At the Stillinger-Weber (force field) level, ordered Cd0.5Hg0.5S (R3m) shows an average volume per atom of 25.0 Å^3/atom.